{"formula": "CdI2-type HfS₂", "case": "Ti_Hf defect", "xc": "r2SCAN+rVV10", "distance from the Ti atom to its nearest neighbour, S (charge 0) [Å]": 2.45, "displacement of the Ti atom from the lattice site (charge 0) [Å]": 0.01, "distance from the Ti atom to its nearest neighbour, S (charge -1) [Å]": 2.48, "displacement of the Ti atom from the lattice site (charge -1) [Å]": 0.01}